Calculated properties

## Cr7Pt (I4/mmm)
MACE-MPA-0 (machine-learned potential) results
B0: 178 GPa

## Hg₃Ni (Pm3̄m, cubic)
GGA-PBEsol results
B0: 100 GPa

## Al₄Pt₃IrSr₂ (P4̄m2, tetragonal)
GGA-PBEsol results
B0: 112 GPa

## B7N3P3As (Imm2)
PET-OMAD-S (machine-learned potential) results
B0: 215 GPa